First-principles data

With DFT-r2SCAN, we obtain for Y₂AgGa [No. 11] a net magnetic moment μ of 0.00 μB/atom.
With DFT-PBEsol, we obtain for Mn₂B₅ [No. 12] a net magnetic moment μ of 0.00 μB/atom.
With DFT-r2SCAN, we obtain for ScRhSi [No. 62] a net magnetic moment μ of 0.00 μB/atom.
Calculations on ZrO(NO₃)₂ (zirconyl nitrate) [No. 15] with r²SCAN+rVV10 yield a net magnetic moment μ of 0.00 μB/atom.